Simulation summary

We ran r2SCAN on Ba2SrCaAu (P4/mmm, tetragonal) and found that its energy of formation is -0.31 eV/atom.
We ran r2SCAN on Pd2CuAu2 (C2/m, monoclinic) and found that its unscreened plasma energy of free electrons is 5.25 eV, its least unscreened plasma energy over polarisations is 4.95 eV, its plasmonic quality −ε1/ε2 at 633 nm is 0.49, its sunlight absorbed by an opaque piece is 34 %, its daylight through a 10 nm film is 29 % and its width of hyperbolic range is 0.00 eV.
When Ho2HfS5 (Pnma, orthorhombic) is calculated with r2SCAN, the field gradient Vzz (Hf) is -10.5 ×10²¹ V/m², the field gradient's asymmetry (Hf) is 0.80, the quadrupole coupling size (Hf) is 856 MHz and the highest NQR line (Hf) is 171 MHz.
We ran r2SCAN on LaAuAl4Ge2 (R-3m) and found that its interband ε2 (0.5 eV) is 20, its interband ε2 (0.75 eV) is 18, its interband ε2 (1 eV) is 14, its interband ε2 (1.25 eV) is 12, its interband ε2 (1.5 eV) is 14 and its interband ε2 (2 eV) is 19.
We ran r2SCAN on V13Al3 (Amm2, orthorhombic) and found that its states at the Fermi level is 0.96 per eV per atom.
When SrAsO3 (Cm, monoclinic) is calculated with r2SCAN, the electron mass (at 6° from the normal to the ab plane) is 0.80 m_e, the electron mass (at 6° from a) is 1.7 m_e and the electron mass (along b) is 4.0 m_e.
We ran r2SCAN+rVV10 on ZnIn2S4 (P2/m, monoclinic) and found that its mean electron mass is 0.21 m_e.
When Hg2PdBr8 (C2/m, monoclinic) is calculated with r2SCAN+rVV10, the energy of formation is -0.38 eV/atom.